Calculated properties

Compound; Symmetry; Case; Method; Remark; Result
Co5Ni4; I4/mmm; +1.5% [001]/[110] shear strain; PBEsol+DMFT; -; "max. long-lived d moment (PM state) 0.951 μB; max. d-shell μ_inst 1.654 μB; quasiparticle mass renormalisation 2.419"
Ru2Ir9Co; P4/mmm; -; DFT-r2SCAN; doubtful; magnetization M 0.19 μB/atom
Cu4SiGeTe6; Cm; -2.4% biaxial strain in the (100) plane; DFT-r2SCAN; -; cell volume per atom 25.6 A^3/atom
Nb2Mn; I4/mmm; -; DFT-r2SCAN; -; "lattice constant a 3.109 Å; unit-cell parameter c 9.676 Å; calculated density 8.552 g/cm^3; average distance from each atom to its closest neighbor 2.664 Å"
Ta2Pt2GeSi; Pmc2_1; using the Ta2Ni2GeSi cell parameters; DFT-r2SCAN; -; "average distance from each atom to its closest neighbor 2.377 Å; mean distance d_avg of the 4 nearest atoms from the Pt site 2.366 Å"
MgSc2N; P6_3/mmc; (0001) plane strained biaxially by -1.5%; DFT-PBEsol; -; cell volume per atom 17.0 A^3/atom
Co4IrAl5; P4/mmm; -; optB88-vdW; doubtful; magnetization M 0.00 μB/atom
La12AlSn3; P4/mmm; -; HSE12; -; calculated bandgap energy 0.00 eV